First-principles data

Compound, Space group, Case, Theory, Remark, Result
gas-phase DEA channel As(CF₃)₃ + e⁻ → As(CF₃)₂⁻ + CF₃, -, -, PBE0-D3(BJ)//ωB97X-D3(BJ), not checked against measurements, thermochemical reaction threshold ΔE(0 K) 0.02 eV
reaction Ir(MeCp)(chd)* + O* → Ir(cyclo[C(CH2)CHCHCHCH])(chd)* + OH* on Ir(111), -, "chd: 1,3-cyclohexadiene", harmonic transition-state theory on RPBE//rev-vdW-DF2, -, "log10 of the forward rate coefficient in s⁻¹ per surface site at 200 °C, for unit coverages of the reactants 2.2; log10 of the forward rate coefficient in s⁻¹ per surface site at 300 °C, for unit coverages of the reactants 4.1; log10 of the forward rate coefficient in s⁻¹ per surface site at 400 °C, for unit coverages of the reactants 5.4; base-10 logarithm of the per-site reverse rate constant in s⁻¹ at 300 °C and unit coverages -7.7"
gas-phase dissociative ionization e⁻ + cyclohexanone → C6H9O (SMILES O=C1[CH]CCCC1) + H⁺ + 2 e⁻, -, -, CCSD(T)//ωB97X-D3(BJ), -, thermochemical reaction threshold ΔE(0 K) 17.50 eV
gas-phase dissociation InCl2(NHtBu) → InCl2 + NHtBu, -, -, ωB97M-V//ωB97X-D3(BJ), not checked against measurements, 0 K bond dissociation energy 2.75 eV
IGZO (InGaZnO₄), "P2/m, #10", "Sn on the Ga site next to an O self-interstitial, Ga and Zn ordered in rows, charge 0, spin 1/2, about C1 symmetry, nucleus: In with 6 O at 2.14 to 2.22 Å, 4.04 Å from the atom with the most spin", r2SCAN on HSE06 geometries, this charge is never the stable one, quadrupolar coupling constant CQ of ¹¹⁵In 153 MHz; spin-up minus spin-down electron count in the atom's Voronoi cell 0.001 electrons
"wurtzite AlN with Mg on 12.5% of the cation sites and Zr on 12.5% of the cation sites, with the dopants filling whole columns along c", -, "stress-free, Al36Mg6Zr6N48 cell", PBEsol, not checked against measurements, a-axis lattice parameter 3.218 Å; c-axis lattice parameter 5.002 Å
the aqueous cleavage of the Hf-O bond of Hf(OH)3-OSi(OH)3 (a cluster model of a silicate of Hf) by water, -, "3 further explicit waters, in pure water, hydrolysis", LC-ωPBE-D3(BJ)/SMD//B3LYP-D4, "this method missed its lab check; the metal has fewer neighbors than in many solids, so may react far more easily than its film; the metal may hold too few waters; ωB97M-V's barriers on metals are below measured ones; forms with a further bridge, which can be much lower, were left out", "largest free energy barrier at 25 °C measured from the reactants or any preceding minimum 49.5 kJ mol⁻¹; log₁₀(k_TST/s⁻¹) per bond (pure H₂O, 25 °C) 4.1"
the reaction CHCHCHCHC* + O* → CHCHCCHC* + OH* on Co(0001), -, -, harmonic transition-state theory on r2SCAN+rVV10//rev-vdW-DF2, the same calculation in rev-vdW-DF2 missed its lab check on barriers; its magnetic state may differ from rev-vdW-DF2's, "log10 of the forward rate coefficient in s⁻¹ per surface site at 200 °C, for unit coverages of the reactants 1.9; log10 of the forward rate coefficient in s⁻¹ per surface site at 300 °C, for unit coverages of the reactants 3.9; log10 of the forward rate coefficient in s⁻¹ per surface site at 400 °C, for unit coverages of the reactants 5.3; base-10 logarithm of the per-site reverse rate constant in s⁻¹ at 300 °C and unit coverages 5.5"